First-principles data

Task: estimate the HSE result for Ag₂P₂O₅F₂ in C2/c.
Answer: calculated Eg 3.94 eV

Task: estimate the HSE result for KBiIF3 in C2/m.
Answer: calculated Eg 3.92 eV

Q: What does HSE give for C₁₀H₉N₃OS in P1̄?
A: The calculated Eg is 3.68 eV.

Task: estimate the HSE result for Li₃Sc₂USe₆ in C2/m.
Answer: calculated Eg 0.94 eV

Q: What does r²SCAN give for BaTiSiO₅ in C2/c?
A: The calculated Eg is 2.96 eV.

Task: estimate the HSE result for Ni₃(PO₄)(P₂O₇) in P2₁/c.
Answer: calculated Eg 1.02 eV

Task: estimate the HSE result for CeBiNpN₂ in I4mm.
Answer: calculated Eg 0.00 eV

Task: estimate the HSE result for RbCuF₄ in P2₁/c.
Answer: calculated Eg 3.08 eV

Q: What does HSE give for SrAgSnTe₃ in P2₁/m?
A: The calculated Eg is 0.00 eV.

Q: What does r2SCAN+U+rVV10 give for Cs₂RbCoCl₆ in Fm3̄m?
A: The calculated Eg is 2.40 eV.

Q: What does HSE give for NaLiVBr₆ in C2?
A: The calculated Eg is 1.47 eV.

Q: What does HSE give for Cs₂Mo₇O₂₂ in C2/c?
A: The calculated Eg is 4.15 eV.

Q: What does HSE give for Zr₃Sn₂Se₈ in C2/m?
A: The calculated Eg is 0.90 eV.

Q: What does r2SCAN+rVV10 give for K₂PbHgI₄ in C2/m?
A: The calculated Eg is 2.73 eV.

Q: What does HSE give for CsHgAlF6 in Imma?
A: The calculated Eg is 4.58 eV.

Task: estimate the r2SCAN+rVV10 result for NaAcSe₂ in I4₁/amd.
Answer: calculated Eg 2.63 eV

Q: What does HSE give for CsHgAsO₄ in P1̄?
A: The calculated Eg is 3.50 eV.

Task: estimate the r2SCAN+rVV10 result for MnTe in Pnma.
Answer: calculated Eg 1.81 eV
Measurements on MnTe (B8, P63/mmc) find an optical gap of 1.3 eV.

Q: What does r2SCAN+rVV10 give for Na₃Sr₃BiSb₂ in P6̄2m?
A: The calculated Eg is 1.20 eV.

Q: What does HSE give for CaPdSi in Pnma?
A: The calculated Eg is 0.00 eV.

Q: What does HSE give for LaCe3O4Br4 in Amm2?
A: The calculated Eg is 3.30 eV.

Q: What does HSE give for CsKNbSe₂S in C2/m?
A: The calculated Eg is 1.74 eV.

Q: What does HSE give for PdAg₄Sn in C2/m?
A: The calculated Eg is 0.00 eV.

Task: estimate the r²SCAN result for ScHf5N4 in C2/m.
Answer: calculated Eg 0.00 eV

Task: estimate the HSE result for CuTi₂Se₄ in C2/m.
Answer: calculated Eg 0.00 eV

Task: estimate the GW (G0W0 from HSE06) result for Ca₂Sb in I4/mmm.
Answer: calculated Eg 0.75 eV

Q: What does HSE give for Co2P2O7 in P-1?
A: The calculated Eg is 4.87 eV.

Task: estimate the r2SCAN+rVV10 result for PbYGaCl₆ in P4₂nm.
Answer: calculated Eg 3.50 eV

Task: estimate the HSE result for MgGa₂Te₃Se in P1.
Answer: calculated Eg 2.37 eV

Task: estimate the HSE result for KIn₃O₂F₆ in P3̄m1.
Answer: calculated Eg 4.88 eV

Task: estimate the r²SCAN result for Cs2KGaF6 in Fm-3m.
Answer: calculated Eg 7.36 eV

Q: What does HSE give for C23H24Cl2CoN5O2P in P1?
A: The calculated Eg is 3.86 eV.